HSE06 predicts that the Pb_Ag defect in BaCaAg2As2 (P-3m1) (1 in every 8 substituted) has a calculated gap between filled and empty levels of 0.000 eV.
HSE06 predicts that Li2TlAsI6 (R-3) has an energy of formation of -0.83 eV per atom.
LDA gives a (100) slab of ScPd2Cu (I4/mmm) (8.0 Å thick film) a work function of 4.05 eV.
HSE12s gives Sc5GeSe2S3 (C2/m) a calculated band gap of 0.00 eV.
HSE06 gives a (110) slab of RuPtNiAl3 (P4mm) (4.3 Å thick film) a calculated band gap of 0.00 eV.
r²SCAN predicts that Ta2PtAl3 (P63/mmc) has a volume of 15.4 Å³ per atom.
LDA gives a (100) slab of Ru3Ir (Imm2) (8.1 Å thick film) a density of states within about 0.2 eV of the Fermi level of 1.522 states/eV per atom.
r²SCAN+rVV10 predicts that 1T'-WTe2 (P21/m) has a volume of 26.3 Å³ per atom.
PBEsol gives the Al_Cu defect in chalcopyrite CuGaTe2 (1 in every 8 substituted) (remark: doubtful) a substitution energy of 1.23 eV.
r²SCAN+SOC gives the Ga_Si defect in BaAg2SiSTe3 (Cm) (1 in every 4 substituted) (remark: doubtful: it includes the strain energy of another functional's geometry) a substitution energy of -0.17 eV.
PBEsol predicts that the P_S defect in YPd3S4 (Pm-3n) (1 in every 16 substituted) has a substitution energy of 0.73 eV.
HSE06 gives the Al_Se⁰ defect in CuAlSe2 (P42/m) (32-atom supercell, referenced to the pure elements) (remark: doubtful: it includes the strain energy of another functional's geometry) a defect formation energy of 4.16 eV.